{"formula": "SiCl4 adsorbed on bare amorphous HfO2", "case": "coverage 0.84 per nm², reacted: split into SiCl2 (on O) and 2 × Cl (on Hf), 2 Si-Cl bonds opened", "xc": "HSE06-D3//r²SCAN+rVV10", "remark": "not checked against measurements; one small patch, and a learned potential made the glass; other products may be lower", "adsorption energy of the reacted state relative to the gas-phase molecule (negative if exothermic) [eV]": -3.50}
{"formula": "NH2 adsorbed on Si(100)-(2×1), with one NH2 and one H on each dimer, and every NH2 on the same side of the row", "case": "coverage 0.85 per nm², reacted: its N on 2 Si, inserted into a surface bond, and in the surface 1 Si-Si bond opened", "xc": "RPBE-D3//r²SCAN+rVV10", "remark": "not checked against measurements; electrons probably enter the slab's conduction band, so it's sensitive to the cell and method; other products may be lower", "adsorption energy of the reacted state relative to the gas-phase molecule (negative if exothermic) [eV]": -2.15}
{"formula": "AlMe3 adsorbed on bare amorphous Al2O3", "case": "coverage 0.90 per nm², reacted: split into AlC2H6 (on Al and O) and CH3 (on Al), 1 Al-C bond opened", "xc": "ωB97M-V//r²SCAN+rVV10", "remark": "not checked against measurements; one small patch, and a learned potential made the glass; counts from the monomer, though the vapour can be largely dimers; other products may be lower", "adsorption energy of the reacted state relative to the gas-phase molecule (negative if exothermic) [eV]": -3.11}
{"formula": "SiBr4 adsorbed on the bare (0001) facet of Co", "case": "coverage 1.19 per nm², reacted: split into SiBr (on Co) and 3 × Br (on Co), 3 Br-Si bonds opened", "xc": "r²SCAN+rVV10", "remark": "this method missed its lab check; other products may be lower", "adsorption energy of the reacted state relative to the gas-phase molecule (negative if exothermic) [eV]": -4.46}
{"formula": "SiH3(NiPr2) adsorbed on the bare (111) facet of Ir", "case": "coverage 0.98 per nm², reacted: split into SiC6H14N (on Ir) and 3 × H (on Ir), 3 Si-H bonds opened", "xc": "rev-vdW-DF2", "remark": "the same calculation in r2SCAN+rVV10 missed its lab check; other products may be lower", "adsorption energy of the reacted state relative to the gas-phase molecule (negative if exothermic) [eV]": -3.90}
{"formula": "Hf(NEtMe)4 adsorbed on hydroxylated monoclinic ZrO2(-111), with 4.5 bridging OH per nm²", "case": "coverage 0.75 per nm², reacted: HfC12H33N4 (with H from the surface, on O and Zr)", "xc": "r²SCAN+rVV10", "remark": "not checked against measurements; other products may be lower", "adsorption energy of the reacted state relative to the gas-phase molecule (negative if exothermic) [eV]": -2.57}
{"formula": "tricarbonyl(2,3-dimethylbutadiene)ruthenium adsorbed on bare Mo(110)", "case": "coverage 0.89 per nm², reacted: split into RuC8H10O2 (on Mo) and CO (on Mo), 1 Ru-C bond opened", "xc": "rev-vdW-DF2", "remark": "the same calculation in r2SCAN+rVV10 missed its lab check; other products may be lower", "adsorption energy of the reacted state relative to the gas-phase molecule (negative if exothermic) [eV]": -5.06}
{"formula": "Si2H6/Cl/Si0.5Ge0.5(100)-(2×1) with 1 ML Cl, i.e. one Cl per surface dimer atom", "case": "coverage 0.82 per nm², reacted: split into SiH3Cl (with Cl from the surface, unbound) and SiH3 (on Ge), 1 Si-Si bond opened", "xc": "HSE06-D3//r²SCAN+rVV10", "remark": "not checked against measurements; one random arrangement of the alloy; other products may be lower", "adsorption energy of the reacted state relative to the gas-phase molecule (negative if exothermic) [eV]": -1.02}
{"formula": "benzaldehyde adsorbed on dried amorphous SiO2, with strained, exposed Si and 1.4 free OH per nm²", "case": "coverage 0.69 per nm², reacted: its O on 1 Si, 1 of its C on 1 O, inserted into a surface bond, and in the surface 1 Si-O bond opened", "xc": "ωB97M-V//r²SCAN+rVV10", "remark": "the same calculation in r2SCAN+rVV10 missed its lab check; one small patch, and a learned potential made the glass; the surface is metastable, as it has a lower form; other products may be lower", "adsorption energy of the reacted state relative to the gas-phase molecule (negative if exothermic) [eV]": -2.11}
{"formula": "MeSO3H adsorbed on TiN(111), with a full layer of NH in the places of the next N", "case": "coverage 1.08 per nm², reacted: split into CH3SO3 (unbound) and H (on N), 1 O-H bond opened", "xc": "rev-vdW-DF2", "remark": "not checked against measurements; an idealized termination; other products may be lower", "adsorption energy of the reacted state relative to the gas-phase molecule (negative if exothermic) [eV]": -1.18}
{"formula": "butanal adsorbed on amorphous Si3N4 with 4.3 NH2 and 4.3 NH per nm²", "case": "coverage 0.86 per nm², reacted: its O on 1 Si, 1 of its C on 1 N, inserted into a surface bond, and in the surface 1 Si-N bond opened", "xc": "r²SCAN+rVV10", "remark": "not checked against measurements; one small patch, and a learned potential made the glass; the surface is metastable, as it has a lower form; other products may be lower", "adsorption energy of the reacted state relative to the gas-phase molecule (negative if exothermic) [eV]": -1.65}
{"formula": "WF6/bixbyite-In2O3(111) (clean surface)", "case": "coverage 0.56 per nm², reacted: split into WF5 (on In and O) and F (on In), 1 W-F bond opened", "xc": "rev-vdW-DF2//r²SCAN+rVV10", "remark": "not checked against measurements; other products may be lower", "adsorption energy of the reacted state relative to the gas-phase molecule (negative if exothermic) [eV]": -2.64}
{"formula": "H2S on the fluorinated (111) surface of bixbyite Y2O3 carrying 9.3 F atoms per nm²", "case": "coverage 0.52 per nm², reacted: split into SH (on Y) and H (on O), 1 S-H bond opened", "xc": "HSE06-D3//r²SCAN+rVV10", "remark": "not checked against measurements; one of several forms of this termination; other products may be lower", "adsorption energy of the reacted state relative to the gas-phase molecule (negative if exothermic) [eV]": -0.99}
{"formula": "H2O adsorbed on bare anatase TiO2(001)", "case": "coverage 0.78 per nm², reacted: split into OH (on Ti) and H (on O), 1 O-H bond opened", "xc": "RPBE-D3//r²SCAN+rVV10", "remark": "not checked against measurements; the real surface's reconstruction is left out", "adsorption energy of the reacted state relative to the gas-phase molecule (negative if exothermic) [eV]": -1.75}
{"formula": "GaEt3 adsorbed on bare W(110)", "case": "coverage 0.88 per nm², reacted: split into GaC4H10 (on W) and C2H5 (on W), 1 Ga-C bond opened", "xc": "r²SCAN+rVV10", "remark": "this method missed its lab check; other products may be lower", "adsorption energy of the reacted state relative to the gas-phase molecule (negative if exothermic) [eV]": -3.48}
{"formula": "SiH(NMe2)3 adsorbed on bare β-Ga2O3(010)", "case": "coverage 0.73 per nm², reacted: split into SiC4H12N2 (on Ga and O), H (on Ga) and C2H6N (on Ga), 1 Si-H and 1 Si-N bonds opened", "xc": "rev-vdW-DF2//r²SCAN+rVV10", "remark": "not checked against measurements; the surface is metastable, as it has a lower form; other products may be lower", "adsorption energy of the reacted state relative to the gas-phase molecule (negative if exothermic) [eV]": -3.33}